crystal & symmetry & functional & birefringence Δn & optical index n \\
\hline
scheelite-type yttrium arsenate & - & r2SCAN, of the electrons alone, at long wavelengths & 0.039 & 1.921 \\
HfB2O5 & P21/c & r2SCAN0, of the electrons alone, at long wavelengths & 0.020 & 1.869 \\
Ca$_4$Nb$_2$O$_9$ & P-3c1 & r2SCAN, of the electrons alone, at long wavelengths & 0.028 & 1.950 \\
Ag$_2$BeS$_4$Sn & I-42m & r2SCAN, of the electrons alone, at long wavelengths & 0.060 & 2.586 \\
Ag$_2$S$_3$ & C2/c & HSE06, of the electrons alone, at long wavelengths & 0.465 & 2.179 \\
Ag2CdSnSeS3 & Cm & r2SCAN, of the electrons alone, at long wavelengths & 0.071 & 2.723 \\
CaCrO$_4$ (calcium chromate) & I4$_1$/amd & r2SCAN+U, of the electrons alone, at long wavelengths & 0.104 & 1.848 \\
Sc3VO6 & R-3 & PBEsol+U, on the structure from r2SCAN, of the electrons alone, at long wavelengths & 0.023 & 2.238 \\